First-principles data

Within r2SCAN+rVV10, the initially bare monoclinic WO3 (001) surface after exchanging 1.8 O nm⁻² for 2 Br apiece (cell area 1.08 nm²) (remark: from a provisional projection) is found to have a Br-W ICOHP (avg.), added Br attached to 1 W of -4.40 eV and an ICOBI-derived mean bond order of Br–W bonds formed by added Br having 1 W in the first coordination shell of 0.85.